DFT results

compound, symmetry, method, remark, result, measured
NaBiO3, "R3c, rhombohedral", HSE, -, calculated band gap 1.41 eV, NaBiO3 (R-3): band gap = 2.53 eV
Dy3Y2Pd2Pb, "C2/m, monoclinic", r²SCAN, -, formation energy -0.63 eV per atom, -
TlBiO2(NO3)2, "Pba2, orthorhombic", HSE, -, calculated band gap 2.45 eV, -
TbNi2Ge2, I4/mmm, r²SCAN, -, formation energy -0.73 eV per atom, -
Tl2AgI3, "R-3, rhombohedral", r2SCAN+rVV10, -, formation energy -0.59 eV per atom, -
huntite-type GdAl3(BO3)4, -, r²SCAN, -, formation energy -3.07 eV per atom, -
10^19.6 cm⁻³ Li-doped SnO from growth at 520 °C and anion share 1, -, VASP (PBEsol), an upper limit, log10 of the compensating charge per cm³ 12, -
NdZnON, "P6_3mc, hexagonal", r²SCAN, -, density 5.50 g/cm³; energy above competing phases 170 meV/atom, -
10^17.7 cm⁻³ Be-doped GaAs from growth at 1000 °C and anion share 0, -, VASP (PBEsol with hybrid band edges), -, log10 of the holes per cm³ 17.67; log10 of the compensating charge per cm³ 14.33; log10 of the solubility per cm³ 19.70; supersaturation -0.952 eV, -
AcPd2Ga3(10-10) surface, "P6/mmm, hexagonal", RPBE, -, energy of CH4's fragments side by side in RPBE 0.65 eV, -
isolated Nb impurity in HfO2 at Δμ(O) = −4.3 eV, -, "VASP (HSE06 single points, Freysoldt)", -, relaxation energy of the first electron 0.803 eV; optical depth of the first electron 2.88 eV; binding energy 0.000 eV, -
LaPtH, "P-6m2, hexagonal", r2SCAN+rVV10, -, volume 18.8 Å³ per atom, -